DFT results

r2SCAN gives Ca2AlGaN2 (P4mm, tetragonal) an optical reflectivity at a wavelength of 589 nm of 19.41 %, a RI at 589 nm of 2.191, an extinction coefficient k at 589 nm of 0.833, a RI at 193 nm of 1.522 and an extinction coefficient k at 193 nm of 1.337.
r2SCAN predicts that WMo4Si3 (I4/mcm, tetragonal) has an optical reflectivity at a wavelength of 589 nm of 50.94 %, a RI at 589 nm of 3.545, a RI at 193 nm of 2.171 and an extinction coefficient k at 193 nm of 2.118.
HSE06+BSE predicts that Mg2InSbO6 (R3, rhombohedral) (uniaxially strained by +2% along [0001], zero transverse strain) has an optical reflectivity at a wavelength of 589 nm of 11.40 % and a RI at 589 nm of 2.020.
r2SCAN predicts that Mg2Y3 (P4/mmm) has an optical reflectivity at a wavelength of 589 nm of 54.37 %, a RI at 589 nm of 2.696, an extinction coefficient k at 589 nm of 3.158 and an extinction coefficient k at 193 nm of 2.053.
r2SCAN gives CuNbO3 (P21/c, monoclinic) (+1.6% (100) biaxial strain) (remark: doubtful: two programs disagree under PBEsol) an optical reflectivity at a wavelength of 589 nm of 32.49 % and an extinction coefficient k at 589 nm of 1.339.
r2SCAN gives TiNi4Al5 (P4/mmm, tetragonal) (-2% (001) biaxial strain) an optical reflectivity at a wavelength of 589 nm of 51.70 %, a RI at 589 nm of 2.474, an extinction coefficient k at 589 nm of 2.902, a RI at 193 nm of 1.745 and an extinction coefficient k at 193 nm of 2.296.
PBEsol predicts that In2AlP3 (C2/m, monoclinic) (+1.5% (001) biaxial strain) has an optical reflectivity at a wavelength of 589 nm of 57.76 %, a RI at 589 nm of 4.321, an extinction coefficient k at 589 nm of 3.551, a RI at 193 nm of 0.855 and an extinction coefficient k at 193 nm of 2.528.
r2SCAN predicts that Ni8CuAu3 (P-6m2, hexagonal) has an optical reflectivity at a wavelength of 589 nm of 65.31 %, a RI at 589 nm of 2.302, an extinction coefficient k at 589 nm of 3.955, a RI at 193 nm of 1.313 and an extinction coefficient k at 193 nm of 1.605.
PBEsol gives TiMoCr2N4 (Pmm2) (at 4.5 GPa) an optical reflectivity at a wavelength of 589 nm of 59.59 %, a RI at 589 nm of 2.944, an extinction coefficient k at 589 nm of 3.686, a RI at 193 nm of 2.304 and an extinction coefficient k at 193 nm of 2.003.
PBEsol predicts that Cr2Cu3Ge (P63/mmc, hexagonal) (remark: not the ground state) has an optical reflectivity at a wavelength of 589 nm of 55.77 %, a RI at 589 nm of 2.823, an extinction coefficient k at 589 nm of 3.304, a RI at 193 nm of 1.613 and an extinction coefficient k at 193 nm of 2.006.
LAK gives MgMn2Rh3 (P4/mmm) an optical reflectivity at a wavelength of 589 nm of 54.33 %, a RI at 589 nm of 2.581, an extinction coefficient k at 589 nm of 3.127, a RI at 193 nm of 0.930 and an extinction coefficient k at 193 nm of 2.110.
PBEsol gives Ba2ScMoO6 (Fm-3m) an optical reflectivity at a wavelength of 589 nm of 12.47 %, a RI at 589 nm of 2.091, an extinction coefficient k at 589 nm of 0.022 and a RI at 193 nm of 2.481.